[r²SCAN] YRuGe2 [P21/m]: mean Bader basin volume (Y) = 16.5 Å³, mean Bader basin volume (Ru) = 19.9 Å³, mean Bader basin volume (Ge) = 20.3 Å³
[r²SCAN+U] Na2ZnFe(PO4)2 [P21/c]: mean Bader basin volume (Na) = 7.8 Å³, mean Bader basin volume (Zn) = 9.4 Å³, mean Bader basin volume (Fe) = 10.2 Å³, mean Bader basin volume (P) = 2.8 Å³, mean Bader basin volume (O) = 14.1 Å³
[r²SCAN+rVV10] C32H30N2O8 [P1]: mean Bader basin volume (C) = 9.6 Å³, mean Bader basin volume (H) = 6.4 Å³, mean Bader basin volume (O) = 16.1 Å³, mean Bader basin volume (N) = 10.2 Å³
[r²SCAN+rVV10] α-tungsten hexachloride: mean Bader basin volume (W) = 10.8 Å³, mean Bader basin volume (Cl) = 27.5 Å³
[r²SCAN] Y8Co [P-62m]: mean Bader basin volume (Y) = 29.8 Å³, mean Bader basin volume (Co) = 32.7 Å³
[r²SCAN] Ag4Au5Zn [P4/mmm]: mean Bader basin volume (Ag) = 15.9 Å³, mean Bader basin volume (Au) = 19.1 Å³, mean Bader basin volume (Zn) = 11.1 Å³
[r²SCAN] Ti6IrSn2 [P-62m]: mean Bader basin volume (Ti) = 12.9 Å³, mean Bader basin volume (Ir) = 27.7 Å³, mean Bader basin volume (Sn) = 29.1 Å³
[r²SCAN] ScCoZn2 [Cmcm]: mean Bader basin volume (Sc) = 11.4 Å³, mean Bader basin volume (Co) = 16.1 Å³, mean Bader basin volume (Zn) = 16.7 Å³
[r²SCAN+rVV10] La6ZnSb15 [Imm2]: mean Bader basin volume (La) = 23.4 Å³, mean Bader basin volume (Zn) = 16.2 Å³, mean Bader basin volume (Sb) = 33.4 Å³
[r²SCAN+U] Ca2YWO6 [P21/c]: mean Bader basin volume (Ca) = 11.9 Å³, mean Bader basin volume (Y) = 12.1 Å³, mean Bader basin volume (W) = 9.6 Å³, mean Bader basin volume (O) = 14.1 Å³
[r²SCAN] RbNaGeF6 [P312]: mean Bader basin volume (Rb) = 27.4 Å³, mean Bader basin volume (Na) = 8.3 Å³, mean Bader basin volume (Ge) = 5.5 Å³, mean Bader basin volume (F) = 16.7 Å³
[r²SCAN] LaYAu [P4/nmm]: mean Bader basin volume (La) = 29.6 Å³, mean Bader basin volume (Y) = 17.6 Å³, mean Bader basin volume (Au) = 42.0 Å³